First-principles data

| Formula | Space group | Case | Theory | Remark | Result |
|---|---|---|---|---|---|
| MnAu2Ag6 | C2/m | - | HLE17 | - | average DOS within approximately ±0.2 eV of the Fermi level 0.333 states/eV per atom; highest spin magnetic moment among all atomic sites 4.340 Bohr magnetons |
| Ta4Mo3 | R-3m | (0001) surface, 6.5 Å film | HSE03 | - | calculated band gap 0.00 eV |
| monoclinic LiPoO2Br (001) surface | P21/m | 14.3 Å thick layer | r2SCAN meta-GGA | - | ionisation energy 6.01 eV |
| orthorhombic SrRuO3 | C2221 | K replacing Sr (10-fold site), on 1 of 8 sublattice sites | HSE06 hybrid DFT | doubtful: the cell isn't fully relaxed | energy of substitution 3.65 eV |
| Sn2O3 | R-3 | sheet, 2 layers | r2SCAN meta-GGA | - | m_h* (harmonic average over directions) 2.617 m_e |
| Zr4Nb2Fe3Zn3 | C2/m | - | PBEsol+DMFT | - | max. long-lived d moment (PM state) 0.969 Bohr magnetons; max. instantaneous d moment 1.937 Bohr magnetons; quasiparticle mass renormalization 2.075 |
| trigonal Pt2Si | P31m | Fe replacing Si (9-fold site), on 1 of 9 sublattice sites | r2SCAN meta-GGA | - | energy of substitution 1.90 eV |
| orthorhombic Ag2CdSiS4 | Pmn21 | vanadium replacing Cd, on 1 of 4 sublattice sites | MACE-MPA-0+D3(BJ) (machine-learned potential) | - | energy of substitution 0.63 eV |
| monoclinic Cs8Ag3AuBi4 | C2/m | - | PBE0 | doubtful: it includes the strain energy of another functional's geometry | excess enthalpy over a mechanical mixture of Cmcm Cs2AuBi and Cmcm Cs2AgBi 0.798 meV per atom |
| monoclinic Sc4PSe2S | P2/m | neutral vacancy on the Se sublattice (site 2 of 2), 32-atom host supercell | r2SCAN meta-GGA | - | average outward displacement of the defect's nearest neighbors -0.005 angstrom; maximum displacement of a host atom from its unrelaxed position 0.038 angstrom |
| tetragonal CsKNa2Te2 | P4mm | neutral vacancy on the Cs sublattice, 24-atom host supercell | DD-PBE0 | - | calculated E_LUMO − E_HOMO 0.000 eV |
| trigonal Hf2TaSe4Te2 | P3m1 | - | HSE12s | - | average DOS within approximately ±0.4 eV of the Fermi level 0.272 states/eV per atom |
| FrRbO4 | C2/m | - | DFT (PBEsol) | - | Debye temperature derived from elastic moduli 153.3 K |
| trigonal GaAl2P3 | P31m | - | HSE06 hybrid DFT | - | calculated E_g (direct) 2.736 eV |
| InAl3PAs3 | Pmm2 | - | HSE06 hybrid DFT | - | calculated largest energy gap near the Fermi level 1.894 eV; calculated E_LUMO − E_HOMO 1.894 eV |
| tetragonal V5MnRu4 (110) surface | P4/mmm | 8.3 Å thick layer | HSE06 hybrid DFT | - | average DOS within approximately ±0.2 eV of the Fermi level 0.538 states/eV per atom |
| BaPd2Au | R-3m | - | r2SCAN+SOC | - | ΔE_f -0.57 eV atom⁻¹ |
| rhombohedral Co3RhTe4Br4 | R3m | - | HISS | - | electron effective mass m* 0.53 m_e |
| trigonal InSiTe3 | P-31m | Mo replacing Te, on 1 of 18 sublattice sites | RS-DDH | doubtful | total spin moment m_s of the cell 2 Bohr magnetons |
| tetragonal Cu2ZnBr4 | I-42m | - | HSE06 hybrid DFT | - | average volume per atom 26.8 A^3/atom |
| tetragonal Au4In5Sn3 | I-42m | - | HSE06 hybrid DFT | - | average volume per atom 24.3 A^3/atom |
| tetragonal CaY3Si8 | P-4m2 | neutral vacancy on the Si sublattice (site 1 of 4), 24 atoms per supercell, pure elements as reference | r2SCAN meta-GGA | doubtful | formation enthalpy -0.54 eV |
| Ti3WGeSi7 | P2 | neutral Si vacancy (site 5 of 7), 36-atom cell | r2SCAN meta-GGA | - | average DOS within approximately ±0.4 eV of the Fermi level 0.353 states/eV per atom |
| rhombohedral Au3Cu2 | R-3m | Ag replacing Au (next to 9 Au and 3 Cu), on 1 of 21 sublattice sites | r2SCAN+SOC | - | average DOS within approximately ±0.4 eV of the Fermi level 0.300 states/eV per atom |
| tetragonal Ag3Cu (100) surface | P4/nmm | 4.3 Å thick layer | r2SCAN+D3(BJ)-ATM | - | average DOS within approximately ±0.2 eV of the Fermi level 0.264 states/eV per atom |
| trigonal Nb3Co8Al | P3m1 | - | r2SCAN meta-GGA | - | average DOS within approximately ±0.4 eV of the Fermi level 1.059 states/eV per atom; spin polarization near E_F -29.87 %; highest spin magnetic moment among all atomic sites 1.784 Bohr magnetons |
| orthorhombic Ga3NPAs (010) surface | Imm2 | 3.7 Å thick layer | HSEsol | doubtful: it includes the strain energy of another functional's geometry | surface formation energy 0.59 J/m² |
| rhombohedral Sn3S4Se2 | R3 | two-dimensional (2D) nanosheet, thickness 1 layer | DFT-LDA | doubtful | electron affinity (EA) 5.35 eV |
| monoclinic PtNiCu6 (010) surface | C2/m | 9.1 Å thick layer | DFT (PBEsol) | - | E_vac − E_F 5.00 eV |
| tetragonal TaMoN | P4/nmm | Cl replacing N, on 1 of 8 sublattice sites | r2SCAN meta-GGA | - | energy of substitution 5.47 eV |
| tetragonal ScZrIn (100) surface | I4mm | 4.9 Å thick layer | DFT (PBEsol) | - | E_vac − E_F 3.38 eV |
| orthorhombic TlIn4I5 | Immm | neutral vacancy on the In sublattice (site 2 of 2), 30 atoms per supercell, pure elements as reference | vdW-DF-C09 | doubtful: it includes the strain energy of another functional's geometry | formation enthalpy 1.05 eV |